Computed values

Crystal & Symmetry & System & Theory & Result \\
\hline
scheelite lanthanum orthoniobate & - & Rh replacing Nb, 1 in 8 & r²SCAN & energy of substitution 9.8 eV \\
Ti₂Cr(1 0 1) & No. 139 & 14.5 Å film & PBEsol & DOS near EF (about ±0.2 eV) 1.669 states/eV per atom \\